(010) monoclinic In2Ga2BAs5 surface (#8), 5.9 Å thick
functional: DFT (r2SCAN)
ionization potential (IP): 5.17 eV

(100) tetragonal CsKS surface (#129), 12.6 Å thick
functional: HSEsol
ionization potential (IP): 3.49 eV

(11-20) rhombohedral ordered In0.25Al0.75N surface (#160), 6.4 Å thick
functional: DFT (PBEsol)
ionization potential (IP): 5.45 eV

(100) orthorhombic ordered HgSe0.5Te0.5 surface (#31), 9.0 Å thick
functional: DFT (LDA)
ionization potential (IP): 5.35 eV